With vdW-DF3-opt1, we obtain for orthorhombic Al4Cu3Ru (space group Cmmm, orthorhombic) a mean density of states in a window of roughly ±0.2 eV centred on EF of 0.332 states/eV per atom.
With DFT (r2SCAN), we obtain for tetragonal MnCuYGe2 (space group I-4m2, tetragonal) (uniaxial [110] strain of -0.75%) a total magnetic moment per atom of 0.7 μ_B/atom.
Calculations on CdTl4P4S (space group R3m) (at 0.5 GPa) with HISS yield a calculated min. direct gap of 0.272 eV.
Calculations on tetragonal ordered RbCl0.5Br0.5 (space group P4/mmm, tetragonal) with HSE06+BSE yield a lowest direct exciton binding energy of 0.987 eV, an optical gap (lowest bright exciton) of 4.699 eV and a refractive index at λ = 589 nm from the Bethe–Salpeter equation of 1.731.
With DFT (r2SCAN), we obtain for CoPt2NiSi2 (space group R3m) a ΔHf of -0.5 eV atom⁻¹.
With DFT (r2SCAN), we obtain for monoclinic Cu4Cr (space group C2/m, monoclinic) a volume of 11 Å³/atom.
Calculations on monoclinic Al2Si2S5O (space group Cm, monoclinic) with DFT (r2SCAN) yield a volume of 18 Å³/atom.
Calculations on TaIrGe (space group F-43m) (+2% biaxial strain in the (110) plane) with DFT (PBEsol) yield a wavenumber of the lowest-lying optical phonon at the Brillouin zone centre (negative if imaginary) of 169.3 cm⁻¹, a ⟨ε∞⟩ of 18.82 and a directionally averaged long-wavelength refractive index of 4.338.
With DFT (PBEsol), we obtain for orthorhombic MnCd4Se2Te3 (space group Imm2, orthorhombic) (remark: not the ground state) a total magnetic moment per atom of 0.5 μ_B/atom.
Calculations on ZnTe (+1.6% [111] uniaxial strain, lateral dimensions fixed) with DFT (r2SCAN) yield a static k value of 11. When unstrained ZnTe (zincblende, F-43m) is measured, the static permittivity is 10.4.
With hybrid DFT (HSE06), we obtain for PdTe3Se2 (space group P2/m) (remark: doubtful: the cell and its end members may not have kept one structure) an E_mix (ref. PdTe5 and PdSe5, both P2/m) of -35.66 meV/atom.
With PET-OMat-S (machine-learned potential), we obtain for monoclinic CdZn2PbSe2Te2 (space group Cm, monoclinic) (remark: doubtful: this method may have relaxed the cell to another structure than the given one; without LO-TO splitting) a top zone-centre optical mode of 208 cm⁻¹.
Calculations on monoclinic ZnMgCd4Se5Te (space group Cm, monoclinic) ((001) plane strained biaxially by -3%) with DFT (LDA) yield a strain energy per atom of 11.09 meV/atom and a mean in-plane stress (negative in compression) of -2.207 GPa.
Calculations on rhombohedral Cu2AuNi (space group R3m, rhombohedral) with AM05 yield a mean density of states in a window of roughly ±0.2 eV centred on EF of 0.601 states/eV per atom, an average vF of 4.914 10⁵ m/s, a degree of spin polarisation around EF of -28.99 % and a maximum local spin moment of 0.313 μB.
Calculations on tetragonal NiZrTi2 (space group P4/mmm, tetragonal) with DFT (r2SCAN) yield an electrical resistivity at 300 K of 66 micro-ohm cm.
Calculations on monoclinic NiCuO2 (space group C2/m, monoclinic) (+1% biaxial strain in (001), no Poisson relaxation) with PET-OMat-S (machine-learned potential) yield a wavenumber of the lowest-lying optical phonon at the Brillouin zone centre (negative if imaginary) of 145.1 cm⁻¹.
With HSEsol, we obtain for rhombohedral Zn3CaO4 (space group R3m, rhombohedral) a calculated band-gap energy of 2.6 eV.
With PBEsol+D3, we obtain for tetragonal ordered Rb1.5K0.5Se (space group P-4m2, tetragonal) a volume of 40 Å³/atom.
With CHGNet 0.3.0 (machine-learned potential), we obtain for MnP-type VS ((001) plane strained biaxially by +1%) a wavenumber of the lowest-lying optical phonon at the Brillouin zone centre (negative if imaginary) of 101.4 cm⁻¹.
With PET-OMat-S (machine-learned potential), we obtain for orthorhombic Sn2Mn (space group Pnnm, orthorhombic) (remark: not the ground state) a ΔHf of 0.2 eV atom⁻¹. In the lab, Sn2Mn (tetragonal, I4/mcm) shows a formation enthalpy of -27.4 kJ/mol, or -0.0947 eV/atom (298 K).
Calculations on monoclinic TlAg2CsCl4 (space group P2/m, monoclinic) with r2SCAN+D4 yield a ΔHf of -1.1 eV atom⁻¹.
Calculations on monoclinic CdPbSrO2Br2 (space group Cm, monoclinic) with DFT (PBEsol) yield a Debye characteristic temperature from elastic data of 196.3 K.
With DFT (r2SCAN), we obtain for monoclinic HfCaGeO5 (space group C2/c, monoclinic) an electron effective mass of 0.45 m0.
With WC, we obtain for trigonal Hf2N2S (space group P-3m1, trigonal) (pressure: 4 GPa) a calculated band-gap energy of 0.8 eV.
Calculations on cubic Ni3W (space group Pm-3n, cubic) with MS1 yield a ΔHf of 0.0 eV atom⁻¹.
Calculations on hexagonal AgYO2 (space group P63/mmc, hexagonal) (pressure: 12 GPa) with DFT (PBEsol) yield a volume of 15 Å³/atom.
With DFT (PBEsol), we obtain for orthorhombic K4IBrCl2F4 (space group Amm2, orthorhombic) ((001) plane strained biaxially by -1.5%) a static k value of 8.
Calculations on GaAlNP (space group R3m) (at 6 GPa) with DFT (PBEsol) yield a volume of 15 Å³/atom.
Calculations on tetragonal SnGdC (space group P4/nmm, tetragonal) with hybrid DFT (HSE06) (remark: doubtful: it relaxed to a cell whose proportions differ from the given one's by over 8%) yield a calculated band-gap energy of 0.0 eV.
With DFT (r2SCAN), we obtain for tetragonal InIr2Ge (space group P4/mmm, tetragonal) a density of 15.25 g/cc, a mean NN distance of 2.671 Å, an a-axis lattice constant of 2.966 Å, a c of 7.078 Å and a mean distance between the germanium site and the 8 closest atoms of 2.592 Å.
Calculations on monoclinic AlCdCuS3 (space group Cm, monoclinic) (+2% biaxial strain in (001), no Poisson relaxation) with MACE-MPA-0 (machine-learned potential) yield a strain energy per atom of 7.102 meV/atom and a mean in-plane stress (negative in compression) of 2.583 GPa.
With DFT (r2SCAN), we obtain for tetragonal CoMoEuP2 (space group I-4m2, tetragonal) (remark: doubtful: it relaxed to a cell whose proportions differ from the given one's by over 8%) a c13 of 75.18 GPa, a c33 of 65.23 GPa, a c44 of 39.59 GPa, a maximum local spin moment of 6.857 μB, a Poisson's ratio (Hill) of 0.327 and an aggregate compressional wave velocity VP of 4.101 km s⁻¹.